Simulation summary

At the r2SCAN on r2SCAN+rVV10 geometries level, a C atom (bonded to 3 H and Si; one of 2 alike) of intact adsorbed SiMe2(NMe2)2 on pristine Al(111) (surface coverage 0.91 nm⁻²) (remark: the hole is probably overscreened in this small cell) shows a Bader charge of C (with the core hole, counting its charge) of -1.47 e and an adsorbate's gain of Bader electrons with the core hole (which overstates the charge transfer) of 0.38.
According to one-shot HSE06 on r2SCAN+rVV10 orbitals and geometries, an unsupported (0001)-oriented slab of 4 cation layers from the P-3m1 hexagonal polymorph of La2O3 (Miller indices referred to a 3.9 × 3.9 × 6.1 Å cell, 2×2 surface cell, 3 NH3 adsorbed per 53 Å² cell on each surface) (remark: this method missed its lab check; sensitive to the arrangement of H; the k-mesh can miss a band edge) has an ionisation energy (from the bulk band edge, mean of both faces) of 4.58 eV.
At the PBEsol ΔSCF on r2SCAN geometries level, the point defect Sc_Ge in rutile germanium dioxide (charge -1, atom: O with 2 Ge at 1.84 Å and 1 Sc at 2.03 Å, 2.0 Å from the defect) (remark: such values missed their lab check) shows a core-level O 1s binding-energy shift (relative to the perfect crystal) of -0.96 eV.
At the r2SCAN+rVV10 level, initially bare Ru(10-10), after adsorbing 1.1 I per nm² (0.92 nm² cell) (remark: from a provisional projection; r2SCAN+rVV10's magnetism here may be an artefact) shows a mean ICOHP of the intact back bonds to Ru before the modification (surface Ru bonded to 1 I of the added atoms) of -1.64 eV and a mean ICOHP of the intact back bonds to Ru after the modification (surface Ru bonded to 1 I of the added atoms) of -1.57 eV.
According to HSE06 hybrid DFT, the (Va_O + Va_Si) complex in zirconium silicate (ZrSiO4) (I41/amd) (charge -3, spin 1/2, about Cs symmetry, nucleus: Zr with 7 O at 2.00 to 2.36 Å, 3.71 Å from the atom with the most spin) (remark: not checked against measurements; the sign means little, as η is near 1) has a quadrupole coupling eQVzz/h of ⁹¹Zr of -48.2 MHz and a field-gradient asymmetry η of 0.97.
According to r2SCAN meta-GGA, a Ga atom (neighbours O at 1.83, 1.88 and 1.90 Å; nearest metal Ga at 2.72 Å; 1.77 Å from the defect) with the most spin in its sphere at an O vacancy holding one H (charge 0; as H on metal; the missing O was bonded to 2 Ga and 2 Zn; nearest metals Ga at 1.8 Å, Ga at 2.0 Å, Zn at 2.1 Å, Zn at 2.7 Å and Zn at 2.8 Å) in amorphous Ga-Zn oxide (Ga:Zn = 2:1) (remark: not checked against measurements; a learned potential made the glass; this method's Ga and In couplings were 30 to 70% too small in two measured radicals; the isotropic part lacks core polarization; this form is never the stable one in HSE06) has an isotropic ⁶⁹Ga hyperfine coupling of 2965 MHz, a principal ⁶⁹Ga hyperfine value (smallest in size) of 2890 MHz, a principal ⁶⁹Ga hyperfine value (middle in size) of 2891 MHz and a principal ⁶⁹Ga hyperfine value (largest in size) of 3114 MHz.
At the PBEsol ΔSCF on r2SCAN geometries level, the (Ba_Hf + H_i) complex in monoclinic hafnium oxide (P21/c) (charge -3, on the O site with 3 Hf at 2.04 to 2.14 Å, atom: Ba with 7 O at 2.37 to 2.70 Å and 1 H at 2.57 Å, part of the defect) (remark: such values missed their lab check, which had only other elements) shows a core-level Ba 3d binding-energy shift (relative to Ba on Hf's site at charge -2) of -0.02 eV.
At the HSE06 on r2SCAN geometries level, an O atom (bonded to 1 In and 2 Zn at 1.89 to 2.04 Å) in amorphous oxide with a metal composition of In:Ga:Zn = 1:3:2 (melt-quench model no. 8, without defects) (remark: such values missed their lab check; a learned potential made the glass) shows a quadrupole coupling C_Q of ¹⁷O of 5.76 MHz.
According to rev-vdW-DF2, SiH2Cl2 adsorbed on Si-terminated CoSi2(111) precovered with 9.0 Cl per nm² (1.12 nm² cell) (remark: the surface itself rearranges; may include a further rebuilding of the surface) has a net Bader charge on the adsorbate of 0.01 e, a work function change on adsorption of -0.15 eV and a highest harmonic wavenumber of the adsorbate of 2215 cm-1.
At the harmonic transition-state theory on r2SCAN+rVV10//rev-vdW-DF2 level, the reaction CH3CH(CH3)OH* → CH3CH(CH3)O* + H* on Rh(111) precovered with 6.0 Cl per nm² (1.01 nm² cell) (remark: the same calculation in rev-vdW-DF2 missed its lab check on clean surfaces' barriers; any barrier to entering the layer is left out; the slab's lower magnetic state isn't used; may be too fast, as any rise to the separated fragments isn't counted) shows a log10 of the reaction probability per collision from the gas (300 °C, if the layer doesn't block it) of -4.2.
At the r2SCAN on r2SCAN+rVV10 geometries level, an N atom (bonded to 2 H and C, and to Zn of the surface; donating an H bond to S) of intact adsorbed aniline on bare zinc-blende ZnS(110) (surface coverage 0.82 nm⁻²) shows a Bader charge of N (ground state) of -1.27 e, a Bader charge of N (with the core hole, counting its charge) of -1.30 e and an adsorbate's gain of Bader electrons with the core hole (which overstates the charge transfer) of 0.21.
At the RPBE//rev-vdW-DF2 level, Al(iPr-amd)(C2H5)2 adsorbed on Al/Cu-terminated θ-CuAl2(101) (iPr-amd: N,N'-diisopropylacetamidinate) (remark: the same calculation in rev-vdW-DF2 missed its lab check) shows an adsorption energy (negative if bound) of 1.03 eV and a formation energy (against Al(s), CH4(g), NH3(g) and H2(g)) of 11.60 eV.
At the r2SCAN meta-GGA level, Ni on Mo's site in Mo (Im-3m) (108-site supercell) shows a Bader charge of Ni of -0.43 e, a shortest Ni-Mo distance of 2.74 Å, a displacement of Ni off the lattice site of 0.00 Å, a coordination number of Ni of 8, a relaxation volume of -4.0 Å³ and an isotropic value of the elastic dipole tensor of -6.8 eV.
According to HSE06 hybrid DFT, the (O_P + H_i) complex in indium phosphide (InP) (charge +1, spin 1/2, about C3v symmetry, nucleus: P with 4 In at 2.54 to 2.56 Å, 3.98 Å from the atom with the most spin, mean of 3 alike) (remark: this charge is never the stable one; the isotropic part lacks core polarization) has an isotropic ³¹P hyperfine coupling a of 62.8 MHz and an axial ³¹P hyperfine coupling b (A∥ = a + 2b) of 17.7 MHz.
At the r2SCAN+rVV10 level, the band of the C-H stretch of CH bonded to two C and Ru (the higher in wavenumber of 2 such; one mode per cell) at the reacting site after the step Ru(chd)(CO)3 → Ru(chd)(CO)2* + CO (chd = 1,3-cyclohexadiene) on hydroxylated α-cristobalite SiO2(101) (single silanols, 4.9 OH/nm²) (computational cell 1.6 nm² in area) (remark: such values missed their lab check in r2SCAN+rVV10; the product may have lower forms) shows a harmonic wavenumber of 3175 cm-1, an anharmonic wavenumber (Morse estimate) of 3047 cm-1 and a harmonic wavenumber with D in place of H of 2351 cm-1.
At the HSE06 hybrid DFT level, B on C's site next to Mg on C's site in C (Fd-3m) (charge 0, spin 1/2, about Cs symmetry, nucleus: C with 4 C at 1.53 to 1.55 Å, 2.33 Å from the atom with the most spin) shows a principal ¹³C hyperfine value (smallest in size) of 22.7 MHz, a principal ¹³C hyperfine value (middle in size) of 23.1 MHz, a principal ¹³C hyperfine value (largest in size) of 38.1 MHz and a core-polarization part of the isotropic ¹³C hyperfine coupling of -4.93 MHz.